Simulation summary

* Mn2 Ni1 Pd1 (P4/mmm): RPA@PBEsol (remark: doubtful: it includes the strain energy of another functional's geometry) energy of mixing ΔE_mix (reference states: MnPd and MnNi, both in space group P4/mmm) 56.44 meV/atom